Calculated properties

Within r²SCAN, an In atom (bonded to 5 O at 2.02 to 2.51 Å) in amorphous mixed oxide of indium, gallium and zinc in the atomic proportions 2:3:1 (sample 4, generated by quenching, no defect introduced) (remark: such values missed their lab check, which had only other elements; a learned potential made the glass) is found to have a quadrupole coupling C_Q of ¹¹⁵In of 128 MHz and a field-gradient asymmetry η of 0.36.

An O atom (bonded to 2 In and 2 Zn; 3.18 Å from the defect) at an O vacancy with one H 2.2 Å away (charge -1; as H on metal; the missing O was bonded to 2 In and 2 Ga; the metals nearest to the vacant site are In at 1.5 Å, Zn at 1.7 Å, In at 2.3 Å, Ga at 2.8 Å and Ga at 3.7 Å) in amorphous mixed oxide of indium, gallium and zinc in the atomic proportions 4:2:3 was studied in LAK on r2SCAN geometries (remark: such values missed their lab check; a learned potential made the glass; metals trap two of the electrons, and in HSE06 such forms are almost never as stable as charge +1), where its quadrupole coupling C_Q of ¹⁷O equals 1.04 MHz.

the reaction SiHCl3* → SiHCl2* + Cl* on Si-terminated MnP-type RhSi(011) (axes b < a < c) precovered with 20.2 Rh per nm² (slab cell with a surface area of 1.58 nm²) was studied in optB88-vdW//rev-vdW-DF2 (remark: the same calculation in rev-vdW-DF2 missed its lab check on clean surfaces' barriers; an adsorbed state may be short-lived; it may split as it lands; the saddle is mainly another motion than the bond's breaking), where its activation barrier from the adsorbed reactant equals 0.15 eV.

An H atom (neighbours Zn at 1.65 Å (which has 3 O), Ga at 1.81 Å (5 O); nearest O at 2.43 and 2.70 Å) at interstitial H (charge -1; as H on metal; nearest metals Zn at 1.6 Å, Ga at 1.8 Å, Ga at 2.6 Å, Ga at 3.2 Å and In at 3.2 Å) in amorphous mixed oxide of indium, gallium and zinc in the atomic proportions 1:2:1 was studied in LAK on r2SCAN geometries (remark: such values missed their lab check, which had only other elements; a learned potential made the glass; usually not the lowest form at this charge; includes a lasting rearrangement of the glass), where its quadrupole coupling C_Q of ²H equals 0.067 MHz and its field-gradient asymmetry η equals 0.20.

SiH2I2* → SiH2I* + I* on Ru/Si-terminated RuSi(110) (CsCl-type) with 14.4 Si per nm² already adsorbed (slab cell with a surface area of 0.97 nm²) was studied in rev-vdW-DF2, where its Si-I distance in the transition state (breaking bond) equals 2.65 Å, its magnitude of the transition state's imaginary frequency (rigid slab) equals 124 cm-1, its net Bader charge on the adsorbate in the transition state equals -0.21 e and its zero-point correction to the forward barrier equals -0.03 eV.

Within HSE06//r2SCAN+rVV10, Ga_1 on monolayer WSe2 (remark: the same calculation in r2SCAN+rVV10 missed its lab check on barriers) is found to have a hopping diffusion barrier in the easiest direction of 0.091 eV.

An O atom (bonded to 3 Ga; 3.05 Å from the defect) at an O vacancy (charge +2; the missing O was bonded to 3 Ga; nearest metals Ga at 2.4 Å, Ga at 2.5 Å, Ga at 2.7 Å, Ga at 3.1 Å and Ga at 3.7 Å) in amorphous Ga2O3 was studied in r²SCAN (remark: such values missed their lab check; a learned potential made the glass; includes a lasting rearrangement of the glass), where its quadrupole coupling C_Q of ¹⁷O equals 5.79 MHz and its field-gradient asymmetry η equals 0.54.

The reaction Y-O-H* + Ti(OMe)4 → Y-O-Ti(OMe)3* + MeOH (next cycle's ligand exchange; following O-H* + YCp3 → O-Y(C5H5)2* + CpH and then O-Y(C5H5)2* + H2O → O-Y(C5H5)(OH)* + CpH and then O-Y(C5H5)(OH)* + H2O → O-Y(OH)2* + CpH; the grafted Y is bonded to three O and one OH of the surface) on α-cristobalite SiO2(101) with 4.9 single silanols per nm² (1.63 nm² cell) was studied in transition-state theory on HSE06-D3(BJ)//r2SCAN+rVV10 (remark: r2SCAN+rVV10 missed its lab check on barriers; a surface group had already gained or lost an atom, unlike in the equation; the products lie above the transition state; the reference surface relaxed to a lower form; the starting fragment isn't quite the equation's), where its log10 of the rate constant of crossing the barrier in s⁻¹ (from the adsorbed state, 100 °C) equals 1.5, its log10 of the rate constant of crossing the barrier in s⁻¹ (from the adsorbed state, 200 °C) equals 3.9, its log10 of the rate constant of crossing the barrier in s⁻¹ (from the adsorbed state, 300 °C) equals 5.4 and its log10 of the rate constant of crossing the barrier in s⁻¹ (from the adsorbed state, 400 °C) equals 6.5.

Within r2SCAN+rVV10, a cluster of 6 Ru atoms on Si(111) with each top Si atom bonded to one CH3 (remark: this method missed its lab check; reactions weren't searched for, so a lower one may exist) is found to have an energy of a form that breaks surface bonds, relative to the lowest intact form of 0.67 eV.

Within harmonic transition-state theory on optB88-vdW//rev-vdW-DF2, Cu(hfac)(cod)(ads) → Cu(cyclo[CCH2CH2CHCHCH2CH2CH])(hfac)(ads) + H(ads) on Al-terminated θ-CuAl2(001) bearing 3.8 CH3 per square nanometre (1.83 nm² cell, cod: 1,5-cyclooctadiene, hfac: hexafluoroacetylacetonate) (remark: the same calculation in rev-vdW-DF2 missed its lab check on clean surfaces' barriers; the surface itself rearranges; a bond is so stretched that an adsorbate may be little more than its pieces; an adsorbed state may be short-lived; it may split as it lands; the search may have missed a lower arrangement of the layer; the barrier may be too low, as DFT didn't follow the whole path; may be too fast, as any rise to the separated fragments isn't counted) is found to have a log10 of the forward rate constant in s⁻¹ (200 °C) of -0.9, a log10 of the forward rate constant in s⁻¹ (300 °C) of 1.4 and a log10 of the forward rate constant in s⁻¹ (400 °C) of 3.1.

Within r²SCAN, the Cr interstitial (Cr_i) in Ta4N5 in I4/m (remark: not checked against measurements) is found to have a solution energy (against bulk Cr) of 1.21 eV.

RhCl(CO) adsorbed on the Rh(211) surface precovered with 15.0 × 10^14 O atoms/cm² (slab cell with a surface area of 1.07 nm²) was studied in r2SCAN+rVV10//rev-vdW-DF2 (remark: the same calculation in rev-vdW-DF2 missed its lab check on clean surfaces; the surface itself rearranges; the layer rearranges into a higher form than its reference, and a lower one may exist; the search may have missed a lower arrangement of the layer; the slab's lower magnetic state isn't used; it binds differently on the clean surface), where its change in adsorption energy from the clean surface (positive if weaker) equals 1.95 eV.